Task: estimate the r2SCAN-D4//ωB97X-D3(BJ) result for loss of the hmds ligand from gas-phase GaCl₂(hmds) to give GaCl₂ (hmds: bis(trimethylsilyl)amido) (remark: not checked against measurements).
Answer: bond cleavage energy at 0 K 3.70 eV

Q: What does PBE0-D3(BJ)/SMD//B3LYP-D4 with no outer waters give for the ligand substitution [Zr(OH)₂(H₂O)₆]²⁺ + C₂H₄O₃ ⇄ [Zr(C₂H₃O₃)(OH)(H₂O)₅]²⁺ + 2 H₂O in aqueous medium (ligand, in any protonation state: glycolate) (remark: not checked against measurements, and ωB97M-V/SMD's mean absolute error on binding constants is 9.3 log units)?
A: The log K at 25 °C is 5.1.

Q: What does transition-state theory on rev-vdW-DF2//r2SCAN+rVV10 give for the etch step (*Ge)2(*GeH)Ge(OH) + HBr(g) → (*Ge)2GeBr(OH) + *GeH2 (HBr breaking the Ge-Ge dimer bond) on OH/H-terminated Ge(100)-(2×1) (one of each per dimer, all OH on one side of the row) (Ge with initial-state bonds to O at 1.80 Å and to Ge at 2.44, 2.45 and 2.51 Å, 2.51 Å bond cleaving, in a 1.28 nm² cell) (remark: r2SCAN+rVV10 missed its lab check on barriers; a higher saddle may lie on the way)?
A: The log base 10 of the number of barrier crossings per second per open site from the gas at 250 °C and 1 Torr is -2.5 and the log base 10 of the number of barrier crossings per second per open site from the gas at 600 °C and 1 Torr is -0.4.

Q: What does r²SCAN give for Si on C's site near the interface of nitrided SiO2 on the polar faces of 4H-SiC (3.1 Å into the 4H-SiC from interface 2, the C face, (000-1), of 4H-SiC against nitrided SiO2, at a site bonded to 4 Si) (remark: one site in one model; the same calculation in HSE06 missed its lab check)?
A: The ε(0/-2) − E_VBM, 4H-SiC is 2.14 eV.

Q: What does r²SCAN give for HfO₂ (polar orthorhombic, No. 29) doped with La and Ta on 6.25% and 6.25% of the cation sites respectively ((001) thin film, -2% epitaxial strain, one Hf₂₈La₂Ta₂O₆₄ SQS supercell, lowest unconstrained path found for ferroelectric switching of 32 f.u.) (remark: not checked against measurements)?
A: The ferroelectric switching energy barrier is 34.2 meV per formula unit.

Q: What does PBE0-D3(BJ)/SMD//B3LYP-D4 give for neutral hydrolysis of the Si–C bond of the SiC or SiCO model cluster Si(OH)₃-CH₂SiH₃ in water (6 further explicit waters, in pure water, a second alternative to the lowest path found, direct path with no adduct) (remark: this method missed its lab check)?
A: The largest free energy barrier at 25 °C measured from the reactants or any preceding minimum is 180.7 kJ/mol.

Task: estimate the r2SCAN+rVV10 result for the band of the Si-O stretch of O bonded to Hf and Si (mixed with the Hf-O stretch of O bonded to Hf and Si; one mode per cell) at the reacting site before the step O-HfI3* + H2S → O-HfI2(SH)* + HI (earlier: HfI4 binds at O-H and loses I as HI) on OH-terminated α-cristobalite SiO₂(101) with 4.9 single Si-OH groups per nm² (cell area 1.6 nm²) (remark: not checked against measurements).
Answer: IR intensity per cell with the field normal to the surface 420 km/mol

Task: estimate the r²SCAN result for an H atom (neighbours Zn at 1.80 Å (which has 4 O), In at 1.97 Å (5 O), In at 2.34 Å (5 O); nearest O at 2.27 and 2.35 Å) at an O vacancy holding one H (charge 0; as H on metal; the missing O was bonded to 1 In, 2 Ga and 1 Zn; nearest metals Ga at 1.8 Å, In at 1.9 Å, Zn at 2.6 Å, Ga at 2.6 Å and In at 3.6 Å) in amorphous In-Ga-Zn-O (In:Ga:Zn = 1:2:1) (remark: a learned potential made the glass; this form is never the stable one in HSE06).
Answer: spin-up minus spin-down s-electron count in the atomic PAW sphere 0.030 electrons

Q: What does DD-PBE0 on HSE06 geometries give for a defect pair of a carbon-on-oxygen substitution and a lutetium-on-hafnium substitution in monoclinic HfO₂ (charge 0, spin 1/2, on the O site with 3 Hf at a mean 2.08 Å, about C1 symmetry, nucleus: O with 3 Hf at 2.04 to 2.13 Å, 2.72 Å from the atom with the most spin)?
A: The ¹⁷O A_iso is -9.03 MHz, the anisotropic ¹⁷O hyperfine coupling constant b (A∥ = a + 2b) is -4.26 MHz and the Voronoi spin population of the atom is 0.033 electrons.

Task: estimate the ωB97M-V/SMD//B3LYP-D4 result for HO₂⁻-induced Ga–O scission in Ga(OH)₂(H₂O)-OGa(OH)₂(H₂O) (a cluster mimicking Ga₂O₃) in aqueous medium via a pathway that preserves the reagent's O–O bond (3 additional explicit H₂O, etchant at 1 mol L⁻¹, path starting with binding of the new group at the metal center) (remark: this method missed its lab check; the metal has fewer neighbors than in many solids, so may react far more easily than its film; the metal may hold too few waters; ωB97M-V's barriers on metals are below measured ones; forms with a further bridge, which can be much lower, were left out).
Answer: largest free energy barrier at 25 °C measured from the reactants or any preceding minimum 35.3 kJ/mol and lg(k/s⁻¹) per bond from Eyring theory at 25 °C and c(etchant) = 1 mol/L 6.6

Task: estimate the LAK on r2SCAN geometries result for a Ga atom (bonded to 4 O; 2.69 Å from the defect) at interstitial H (charge -1; as H on metal; nearest metals Ga at 1.7 Å, Zn at 1.8 Å, Ga at 2.7 Å, Ga at 3.1 Å and In at 3.2 Å) in amorphous In-Ga-Zn oxide (In:Ga:Zn = 2:3:1) (remark: such values missed their lab check; a learned potential made the glass; usually not the lowest form at this charge).
Answer: gallium-71 quadrupolar coupling C_Q -14.9 MHz

Q: What does LAK ΔSCF on r2SCAN geometries give for a Zn atom (with a share of the trapped electrons; neighbours O at 1.99, 2.06 and 2.17 Å; nearest metal Zn at 2.43 Å; 1.6 Å from the defect) at an O vacancy with one H 2.4 Å away (charge -1; as H on metal; the missing O was bonded to 1 In and 2 Zn; the metals nearest to the vacant site are Zn at 1.5 Å, Zn at 1.6 Å, In at 2.4 Å, Zn at 2.8 Å and Zn at 2.9 Å) in amorphous In-Ga-Zn oxide (In:Ga:Zn = 5:1:6) (remark: not checked against measurements; a learned potential made the glass; it may ionize in a larger cell; metals trap two of the electrons, and in HSE06 such forms are almost never as stable as charge +1; without the cell's charged background, about 0.2 eV higher per unit of positive charge)?
A: The Zn 2p chemical shift in binding energy, referenced to the average of all Zn sites in the defect-free film is -0.17 eV.

Task: estimate the HSE06 result for a defect pair of an aluminum-on-magnesium substitution and a nitrogen-on-oxygen substitution in rock-salt MgO (charge +1, spin 1/2, about C2v symmetry, nucleus: O with 1 Al at 1.99 Å and 5 Mg at 2.10 to 2.24 Å, 2.81 Å from the atom with the most spin, mean of 4 alike).
Answer: smallest-magnitude principal value of the ¹⁷O hyperfine tensor 0.69 MHz, intermediate-magnitude principal value of the ¹⁷O hyperfine tensor 0.74 MHz, ¹⁷O A-tensor eigenvalue of largest magnitude -7.00 MHz and core-polarization contribution to the ¹⁷O isotropic hyperfine coupling constant 1.82 MHz

Task: estimate the PBEsol with a finer k-mesh on r2SCAN+rVV10 geometries result for the TaN/o-Hf₀.₅Zr₀.₅O₂/TaN stack in short circuit ((001)-oriented Pca2_1 film, Ta-terminated (111) electrodes) (8 cation planes thick, ordered alloy, rock-salt TaN strained to fit the film, abrupt single-domain model, polarization counted from cubic fluorite, with 1/2 O removed for each outermost cation at its top interface, at the top electrode) (remark: the same calculation in r2SCAN+rVV10 missed its lab check; an electrode reconstructed; includes any change in the interface's bonding).
Answer: change in the interfacial barrier EC − EF on ferroelectric switching (P away from minus toward the electrode) 0.60 eV

Q: What does rev-vdW-DF2 give for the reaction Ir(acac)3* → Ir(CH3C(O)CC(CH3)O)(acac)2* + H* on Ir(211) precovered with 5.5 CH3 per nm² (1.82 nm² cell, acac: acetylacetonate) (remark: this method missed its lab check on clean surfaces' barriers)?
A: The ETS − EIS, with the adsorbed reactant as initial state is 0.93 eV and the ΔEa,app (covered − clean), with gas-phase reference states is 2.46 eV.

Q: What does r2SCAN ΔSCF on r2SCAN+rVV10 geometries give for a Si atom (in ClH2Si; bonded to 2 H and Cl, and to Pt of the surface) of the adsorbed product of the step SiH2Cl2 → SiH2Cl* + Cl* on clean Pt(111) surface (adsorption density 0.94 nm⁻²) (remark: its lab check passed, but had no case like this; the program warned about the relaxation's electronic state; the product may have lower forms)?
A: The EB(Si 2p3/2) (EF = 0, calibrated to one experimental line) is 100.15 eV.

Q: What does PBEsol on r2SCAN geometries give for Co_i in a-C:H with 36 at.% H (net charge +1, Fermi energy at midgap, cell average over ground-state sites) (remark: not checked against measurements; the glass is a bond-switching model)?
A: The solution energy referenced to bulk Co is 2.62 eV and the formation energy with μ_Co set to the energy of an isolated Co atom is -3.21 eV.

Q: What does r2SCAN+rVV10//rev-vdW-DF2 give for the reaction SiH3Cl* → SiH3* + Cl* on Si-terminated MnP-type RhSi(011) (axes b < a < c) precovered with 8.8 Cl per nm² (surface cell area 1.58 nm²) (remark: the same calculation in rev-vdW-DF2 missed its lab check on clean surfaces' barriers)?
A: The ETS − EIS, with the adsorbed reactant as initial state is 1.65 eV, the reverse reaction barrier with respect to separately adsorbed products is 2.06 eV and the energy of the activated complex relative to the reactant in the gas phase is 1.34 eV.

Q: What does LDA give for polar orthorhombic (Pca21) ZrO2 with La on 6.25% of the cation sites and Ta on 6.25% of the cation sites (clamped to the polar phase's (001) plane at 0% biaxial strain, in its own lowest orientation, one quasi-random Zr28La2Ta2O64 cell) (remark: not checked against measurements)?
A: The energy relative to the polar o-phase (Pca2_1) film is 0.0 meV per formula unit.

Q: What does r²SCAN give for the F-H pair (F off-centre on a vacant Ru site and interstitial H) in Ru [P63/mmc] (96-site supercell, 2.23 Å apart, sharing no host neighbours, F beside 3 Ru, H beside 5 Ru)?
A: The closest H-Ru contact is 1.92 Å.

Q: What does DD-r2SCAN give for a defect pair of a carbon-on-oxygen substitution and a nitrogen-on-oxygen substitution in α-Al₂O₃ [R-3c, rhombohedral] (lowest-energy configuration for each charge state) (remark: the spin is unsure; the supercell may bias an open shell's anisotropy; not checked against measurements)?
A: The biaxial strain coefficient of the formation energy ((001) plane, tensile strain positive) in charge state +1, Fermi energy at the valence-band maximum is -162 meV/%, the strain sensitivity of the defect formation energy under [100] uniaxial tensile stress, signed minimum over orientations (q = +1, Fermi level at VBM) is -87 meV/% and the formation energy change per unit tensile strain under [100] uniaxial stress, highest value over orientations, q = +1, EF at the valence band maximum is -22 meV/%.

Q: What does r2SCAN+rVV10 give for the band of the Mo-O stretch of O bonded to Mo and Ti (one mode per cell) at the reacting site before the step MoO2Cl* → MoO2* + Cl* (earlier: MoO2Cl2 dissociates at its bond to Cl) on pristine anatase TiO₂(101) surface (cell area 1.2 nm²) (remark: such values missed their lab check in r2SCAN+rVV10)?
A: The wave number (harmonic) is 883 1/cm.

Q: What does HISS give for V_O with 2 added F near the m-HfO₂(001)/a-SiO₂ interface (d_int = 0.6 Å (in a-SiO₂, from interface #1)) (remark: one site in one model; not checked against measurements)?
A: The passivation reaction energy (negative if exothermic) exchanging atoms with F2 molecules (Fermi level at mid-gap of monoclinic HfO2) is -6.91 eV and the passivation reaction energy (negative if exothermic) from 2 HF, releasing H2 (Fermi level at mid-gap of monoclinic HfO2) is -0.82 eV.

Task: estimate the RPBE on rescaled r2SCAN geometries (VASP) result for interstitial B at the coherent twin boundary on (111) in Al [Fm-3m, cubic] (remark: not checked against measurements).
Answer: E_seg at the most favorable fault site, negative for attraction to the fault -0.236 eV